DFT results

## Ti2Ni-type Mg2Pd, cell and coordinates from the r²SCAN meta-GGA
r2SCAN + Boltzmann transport with a constant mean free path results
remark: not checked against measurements
transverse orbital magnetoresistance ratio averaged over three axes for field times mean free path of 100 T nm: 11 %
transverse orbital magnetoresistance ratio averaged over three axes for field times mean free path of 1000 T nm: 190 %
orbital Δρ/ρ (B ∥ I, three-axis average, Bℓ = 100 T nm): 5.7 %
orbital Δρ/ρ (B ∥ I, three-axis average, Bℓ = 1000 T nm): 52 %